First-principles data

formula & method & C-H distance in the transition state (breaking bond) [Å] & magnitude of the transition state's imaginary frequency (rigid slab) [cm-1] & net Bader charge on the adsorbate in the transition state [e] & zero-point correction to the forward barrier [eV] \\
\hline
dissociation of adsorbed CH$_{3}$CH(CH$_{3}$)CH$_{2}$C(CH$_{3}$)CH$_{3}$ into adsorbed CH$_{3}$CH(CH$_{3}$)CHC(CH$_{3}$)CH$_{3}$ and H on Ru(0001) & rev-vdW-DF2 & 1.43 & 547 & -0.14 & -0.10 \\